Within MACE-MPA-0 (machine-learned potential), the Br_Se defect in a sheet of Bi2S2Se (1 out of 7) is found to have a substitution energy of -0.5 eV.

The Pd_Mo defect in 2H-MoS2 (space group P6_3/mmc, No. 194) (1 out of 18) was studied in HSE06+D3(BJ) (remark: doubtful: it includes the strain energy of another functional's geometry), where its substitution energy equals 5.6 eV.

Sr substituting for Ba in BaSi2 (space group P4332) (1 in 16) was studied in GGA-PBEsol, where its substitution energy equals 0.1 eV.

P substituting for S (site 4 of 4) in Pt5S4Se3Te3 (space group P1) (1 in 8) was studied in r2SCAN+D3(BJ), where its substitution energy equals 0.5 eV.

Pb substituting for Bi in Au2SnBi (space group P-6m2) (1 in 8) was studied in r2SCAN+SOC (remark: doubtful: it includes the strain energy of another functional's geometry), where its substitution energy equals -0.1 eV.

Within HSE, Br substituting for O in α-Ga2O3 (space group R-3c) (1 in 24) (remark: doubtful: it includes the strain energy of another functional's geometry) is found to have a substitution energy of 7.7 eV.

The I_Te defect (site 3 of 4) in Cd2ZnSeTe2 (space group P3m1, No. 156) (1 out of 16) was studied in AM05 (remark: doubtful: it includes the strain energy of another functional's geometry), where its substitution energy equals 0.6 eV.

The Si_Sn defect in Be2Sn2P3As (space group C2, No. 5) (1 out of 12) was studied in GGA-PBEsol, where its substitution energy equals -0.3 eV.

Within GGA-PBEsol, the Nb_Hf defect in Hf2Si (space group I4/mcm, No. 140) (1 out of 16) is found to have a substitution energy of 0.2 eV.

Within GGA-PBEsol, Ni substituting for Ru (site 1 of 3) in Sc6Ru5Fe (space group C2/m) (1 in 10) is found to have a substitution energy of -0.2 eV.

The Hf_Pu defect in PuRuB4 (space group Cmmm, No. 65) (1 out of 4) was studied in PET-OMat-S (machine-learned potential) (remark: not the ground state), where its substitution energy equals 0.0 eV.

Within PET-OMat-S (machine-learned potential), the Cd_Ca defect in Ca2MgPd3Sb4 (space group P-4m2, No. 115) (1 out of 8) is found to have a substitution energy of 2.6 eV.

The W_Mo defect (next to 12 Al) in TiMo2Al8 (space group Cm, No. 8) (1 out of 10) was studied in r²SCAN, where its substitution energy equals 0.6 eV.

Within PET-OMAD-S (machine-learned potential), the Li_Nb defect in NbIr3 (space group Pm-3m, No. 221) (1 out of 8) is found to have a substitution energy of 1.9 eV.

Within r2SCAN+SOC, the Pb_Ag defect in Ba4AgIn (space group P4/mmm, No. 123) (1 out of 4) (remark: doubtful: it includes the strain energy of another functional's geometry) is found to have a substitution energy of -1.6 eV.

Within r²SCAN, the W_Mo defect in Ta2MoPd (space group P4/mmm, No. 123) (1 out of 8) is found to have a substitution energy of 0.3 eV.